First-principles data

According to MACE-MPA-0 (machine-learned potential), HfZrPt2Ga4 (space group Amm2) (at 8 GPa) (remark: without LO-TO splitting) has a top optical phonon of 254 cm⁻¹.

At the MACE-MPA-0 (machine-learned potential) level, Rh2PtNiAl4 (space group R-3m) (+1.5% shear strain between [1-100] and [0001]) (remark: without LO-TO splitting) shows a top optical phonon of 314 cm⁻¹.

According to PBEsol, HfCo3Zn2 (space group P4/mmm) (on the lattice of VCo3Zn2) (remark: without LO-TO splitting) has a top optical phonon of 295 cm⁻¹.

According to HSE06, LaHf2Ni (space group No. 123) (remark: without LO-TO splitting) has a top optical phonon of 141 cm⁻¹.

According to HSE06, Sc4AsSe3 (space group No. 65) (biaxially strained by +3% in the (001) plane) (remark: without LO-TO splitting) has a top optical phonon of 265 cm⁻¹.

According to MACE-MPA-0 (machine-learned potential), Ni3ZnAl2 (space group No. 123) (remark: without LO-TO splitting) has a top optical phonon of 319 cm⁻¹.

At the PBEsol level, TaW2MoAs4 (space group No. 38) (remark: without LO-TO splitting) shows a top optical phonon of 280 cm⁻¹.

According to r2SCAN, Z-phase TaCrN (space group P4/nmm) (remark: without LO-TO splitting) has a top optical phonon of 588 cm⁻¹.